DFT results

Q: What does r2SCAN meta-GGA give for Mg3BN3 (P63/mmc)?
A: The mean atoms-in-molecules (AIM) basin volume for Mg is 5.4 Å³, the mean atoms-in-molecules (AIM) basin volume for B is 3.2 Å³ and the mean atoms-in-molecules (AIM) basin volume for N is 22.4 Å³.

Q: What does r2SCAN meta-GGA give for Ti3RhGe2 (Immm)?
A: The V/N is 15.7 Å^3/atom.